Computed values

K4V2O7 (space group P1) was studied in r²SCAN, where its magnetization M equals 0.00 μB/atom.

ClCuTe (space group #5) was studied in r2SCAN+rVV10, where its magnetization M equals 0.00 μB/atom.